Computed values

Task: estimate the r2SCAN molecular dynamics result for the recoil ejection of Cu from the surface of clean Cu(110) surface (kick 50° from the outward normal at a random open azimuth to the outermost Cu atom with 7 Cu-Cu bonds to the surface, 0.72 nm² cell at 0 K, single trajectory after a 10.89 eV recoil) (remark: may be off, as the trajectory didn't conserve energy well).
Answer: force pulling the Cu atom back toward the surface at 13.96 fs 0.51 eV/Å, force pulling the Cu atom back toward the surface at 28.53 fs 1.20 eV/Å, force pulling the Cu atom back toward the surface at 43.4 fs 1.37 eV/Å, force pulling the Cu atom back toward the surface at 60.38 fs 1.26 eV/Å, force pulling the Cu atom back toward the surface at 79.55 fs 1.65 eV/Å and force pulling the Cu atom back toward the surface at 103.18 fs 1.36 eV/Å